[DFT-PBE] Ni₆BSi₂ [P6̄2m], under biaxial strain of +0.5% in the (0001) plane: electronic density of states near the Fermi level (within about 0.2 eV) = 0.462 states/eV per atom, total energy per atom referenced to zero strain = 0.271 meV atom⁻¹, average of the two in-plane principal stresses (tension taken as positive) = 0.815 GPa
[PET-OMat-S (machine-learned potential)] W₅Hf₃N₈ [Pmm2]: Voigt–Reuss–Hill shear modulus = 170.7 GPa, Hill-averaged Young's modulus = 437.7 GPa, polycrystalline Poisson's ratio ν (Hill average) = 0.282, polycrystalline longitudinal sound velocity = 6.083 km s⁻¹, polycrystalline shear wave velocity = 3.350 km s⁻¹, Debye temperature from elastic constants = 504.6 K
[GLLB-SC] MoBi₂O₆ [Cmce] (remark: doubtful): electron band mass = 0.41 m0
[DFT-PBE] Li₂Cs₂SiO₄ [P1̄], -3.6% (100) biaxial strain, out-of-plane dimension fixed: electron band mass = 0.48 m0
[DFT-PBE] ordered KCdP₀.₅Sb₀.₅ [P3m1]: ρ = 3.486 g/cm³, nearest-neighbor distance averaged over all atoms = 2.940 angstrom, unit-cell edge length a = 4.685 angstrom, c-axis length = 11.42 angstrom, mean distance between the cadmium site and the 3 closest atoms = 2.726 angstrom
[DFT-PBEsol] SnFe₄Ti₂C [P4/mmm], at 12 GPa: dilatation ΔV/V = -4.576 %
[DFT-PBEsol] Si5C4Ge [R3m], at 12 GPa (remark: doubtful: the cell's symmetry or starting geometry may have kept it from a lower structure): electronic density of states near the Fermi level (within about 0.2 eV) = 0.178 states/eV per atom
[DFT-PBE] ordered In₀.₇₅Ga₀.₂₅Te, 2D form: IP = 5.41 eV